Simulation summary

VNi₂Zn₃ (P4/mmm) / HISS / electronic density of states near the Fermi level (within about 0.4 eV) 0.369 states/eV per atom
KCu2NbSe4 (Pm), Cd substituting for Cu (site 2 of 2), 1 in 8 / r²SCAN / net magnetic moment of the simulation cell (spin only) 1 μ_B / maximum atom-resolved spin moment 0.445 μ_B
RbAuI₄O₁₂ (C2), neutral point defect v_I (site 2 of 2), 36-site supercell / r²SCAN / net magnetic moment of the simulation cell (spin only) 1 μ_B
Cr2ZrS4, (001) film, about 11 Å thick (on the ordered crystal's own axes) / PBEsol+SOC / electronic density of states near the Fermi level (within about 0.2 eV) 0.505 states/eV per atom / maximum atom-resolved spin moment 2.897 μ_B / magnitude of the largest atomic orbital magnetic moment 0.017 μ_B
In₄PbGe₃Te₄ (Pm) / rVV10 / computed E_g 0.00 eV
WTi₂SnS₈ (C2/m) / PBEsol / electronic density of states near the Fermi level (within about 0.4 eV) 0.377 states/eV per atom
CoVS₃ (P2₁/m), neutral point defect Va_S (4-fold site), 30-site supercell / r²SCAN+rVV10 (remark: doubtful) / average outward breathing displacement of the defect's nearest neighbours 0.063 Å / greatest distance moved by any host atom 0.259 Å
Ba₃MgFe₂O₉ (P3̄m1), neutral point defect v_Ba (site 2 of 2), 30-site supercell / GAM / computed ε(lowest unoccupied) − ε(highest occupied) 0.000 eV
Ga₃P₂As (Pmn2₁), neutral point defect Pᵢ, 24-site supercell, all Δμ = 0 relative to the elemental phases / LDA (remark: doubtful: it includes the strain energy of another functional's geometry) / defect formation enthalpy ΔH_f 3.01 eV
Al₄Hf₂ZrC₆ (R3m), point defect Sn_Al (site 3 of 4), 1/16 substitution / PET-OMAD-S (machine-learned potential) / energy of substitution 1.85 eV
ScGeTe₄ (Cmc2₁) / SOGGA / computed E_g 0.00 eV
Nb6Mo5Cu (Immm), (001) surface, 13.5 Å film / BEEF-vdW / electronic density of states near the Fermi level (within about 0.2 eV) 0.896 states/eV per atom
Zr₅InPb₃ (P6₃/mcm), point defect Ge_In, 1/4 substitution / r²SCAN+rVV10 / electronic density of states near the Fermi level (within about 0.4 eV) 0.614 states/eV per atom
(101̄0) Cd₅ZnSe₆ surface (P31m), 6.4 Å thick film / EV93 / valence band maximum below the vacuum level 5.43 eV
MnFe₃Si₈ (P4/mmm), point defect As_Si (site 1 of 4), with 6.25% arsenic / PBEsol+DMFT / largest long-lived d-shell local moment in the paramagnetic state 0.254 μ_B / max. instantaneous d moment 1.768 μ_B
(0001) Au₂CuZn₄ surface (R3̄m), 13.6 Å thick film / r²SCAN+SOC / E_surf 0.92 J m⁻²